DFT results

compound  system  method  remark  result
O4 Sn3 Zn1  ultrathin sheet, isotropic in-plane strain of +4.5%  GGA-PBEsol  doubtful  strain energy per atom 32.05 meV per atom
fluorite-type nickel disilicide  -  GGA-PBEsol  without LO-TO splitting  highest optical phonon frequency at Γ 330 cm⁻¹